Computed values

According to DFT-r2SCAN, the C49 zirconium disilicide(001) surface (slab thickness = 3.7 Å) (remark: doubtful: it includes the strain energy of another functional's geometry) has a surface energy of 1.6 J/m2.